DFT results

When an In atom (bonded to 5 O; 4.00 Å from the defect) at an O vacancy holding one H (charge +1; as H on metal; the missing O was bonded to 3 In and 1 Zn; nearest metals Zn at 2.2 Å, In at 2.2 Å, In at 2.3 Å, In at 2.3 Å and Zn at 3.4 Å) in amorphous In-Zn oxide (In:Zn = 2:1) is calculated with LAK on r2SCAN geometries (remark: such values missed their lab check, which had only other elements; a learned potential made the glass), the ¹¹⁵In NMR quadrupolar coupling parameter C_Q is -83 MHz. When cubic Si (elemental silicon) (space group Fd-3m, no. 227) (stretched along [110], otherwise unconstrained) is calculated with HSE06 on r2SCAN geometries (remark: the same calculation in r2SCAN missed its lab check; a rough estimate, from a coarse k-mesh), the ideal tensile strength estimated at the r2SCAN peak strain is 21.5 GPa. We ran HISS on a Si dangling bond (backed by three Si, a model of the Pb1 centre) near the interface of SiO2 on Si(001) (model 4) (0.8 Å into the Si from interface 2) (remark: one site in one model; the same calculation in HSE06 failed its lab check) and found that its thermodynamic charge-state transition energy (+1/0) from the top of the silicon valence band is 0.01 eV and its thermodynamic charge-state transition energy (0/-1) from the top of the silicon valence band is 1.36 eV. When substitutional N on an O site with added H near the amorphous HfO2/amorphous In3GaZn2O8 interface (6.4 Å deep in a-In3GaZn2O8, measured from interface 1) is calculated with HSE06 (remark: one site in one model; not checked against measurements), the binding energy of H relative to a free H atom (positive if bound), charge state 0 before and after binding is 4.21 eV and the detachment energy of hydrogen as a free atom when the Fermi level lies at the conduction band edge of amorphous In3GaZn2O8 is 3.68 eV. When an O_i-C_N pair in β-trisilicon tetranitride (charge 0, spin 1/2, on the N site with 3 Si at a mean 1.74 Å, about Cs symmetry, nucleus: Si with 4 N at 1.73 to 1.74 Å, 4.81 Å from the atom with the most spin, mean of 2 alike) is calculated with PBEsol on HSE06 geometries, the net unpaired spin inside the atomic Voronoi polyhedron is 0.003 electrons. We ran harmonic transition-state theory on r2SCAN+rVV10//rev-vdW-DF2 on Co(CO)3(NO)(a) → Co(CO)2(NO)(a) + CO(a) on the cobalt (0001) surface (remark: the same calculation in rev-vdW-DF2 missed its lab check on barriers; its magnetic state may differ from rev-vdW-DF2's; it probably has a faster way to split; no saddle, as the path falls straight to the products) and found that its log10 of the backward rate constant in site⁻¹ s⁻¹ at 300 °C and unit coverages is 10.8 and its reactive sticking coefficient at 300 °C (log10) is 0.0. We ran ωB97X-D3(BJ) on gaseous PdCpF⁻ (doublet, anion of: (cyclopentadienyl)fluoropalladium) and found that its Pd partial atomic charge (Hirshfeld) is 0.42 e, its Hirshfeld charge on the Cp ligand is -0.81 e, its F partial atomic charge (Hirshfeld) is -0.61 e, its Hirshfeld spin population on the Pd atom is 0.76, its Hirshfeld ρ_spin(Cp) is 0.20 and its Hirshfeld spin population on the F atom is 0.05. When the elementary step RhF5* + AlH3F* → RhHF5* + AlH2F* on Al/Rh-terminated RhAl(110) is calculated with harmonic transition-state theory on rev-vdW-DF2 (remark: this method missed its lab check on barriers; the surface itself rearranges; only an estimate, as no saddle converged; further bonds break past the saddle), the log10 of the backward rate constant in site⁻¹ s⁻¹ at 300 °C and unit coverages is 12.1. When plasma-free ALD of Cu metal on Cu(111) by successive pulses of [CuCl]3, NH3 and H2 (doses: 10 Pa for 2 s then 100 Pa for 10 s then 100 Pa for 10 s, with 5 s purges) is calculated with a mean-field microkinetic model on optB88-vdW//rev-vdW-DF2 (worse than guessing on published processes) (remark: this model missed its lab check; growth may be false or begin too cold, as the functionals may put it too far downhill), the lower limit of the ALD temperature window (scanned from 50 to 400 °C) is 150 °C and the high-temperature end of the ALD window for a scan from 50 to 400 °C is 400 °C. We ran r2SCAN+rVV10 on ferroelectric Pca21-phase Hf0.75Zr0.25O2 with uncompensated V_O (1.56% of O sites) (fully relaxed, single Hf24Zr8O63 SQS) (remark: not checked against measurements) and found that its direction-averaged clamped-strain static permittivity is 21.9, its direction-averaged optical permittivity is 5.00, its clamped static relative permittivity along a (long axis) is 19.4, its static dielectric constant along b at fixed strain is 23.7 and its εc at fixed strain (static, polar axis) is 22.7. When the reaction HfCp(OMe)3 → C8H13HfO3* + H* (by C-H scission; HfCp(OMe)3 = (cyclopentadienyl)trimethoxohafnium) at a full inhibitor layer of bis(dimethylamino)dimethylsilane (bound by SiMe2(NMe2)2 → SiC4H12N* + C2H6N*; 1.3 per nm²) on clean W(110) surface (in-plane cell area 1.48 nm²) is calculated with optB88-vdW//r2SCAN+rVV10 (remark: not checked against measurements), the energy of the transition state with respect to the separated reactants is 0.73 eV, the activation barrier from the adsorbed state is 1.52 eV, the ETS(inhibited) − ETS(uninhibited), each at its best site is 3.17 eV and the ΔE, separated reactants → adsorbed products is 0.00 eV. We ran rev-vdW-DF2 on the reaction SiBr3I* → SiBr2I* + Br* on Si-terminated C49-TiSi2(021) (axes a < c < b) (remark: not checked against measurements; the surface itself rearranges; a bond is so stretched that an adsorbate may be little more than its pieces) and found that its reaction energy E_rxn, non-interacting separate adsorbates is -1.59 eV.